Calculated properties

When an O vacancy with added H and Cl near the interface of SiO2 on Si(001) (model 2) (0.8 Å into the Si from interface 1) is calculated with HSE06 (remark: one site in one model; not checked against measurements), the reaction energy for passivation exchanging atoms with gas-phase H2 and Cl2, Fermi level at mid-gap of Si, exothermic negative is -0.93 eV and the passivation reaction energy (negative if exothermic) from HCl (Fermi level at mid-gap of Si) is 0.05 eV.